Calculated properties

## NiPd₅ (space group P6̄2m)
r²SCAN results
Bader volume averaged over Ni sites: 11.3 Å3
Bader volume averaged over Pd sites: 15.1 Å3

## C₆H₄CuN₆O₄ (space group C2/m)
r²SCAN+rVV10 results
B/G: 2.43
vl: 4.13 km/s
speed of sound (transverse waves): 2.13 km/s
average sound velocity: 2.39 km/s
ΘD: 313 K
κL,min: 0.91 W m⁻¹ K⁻¹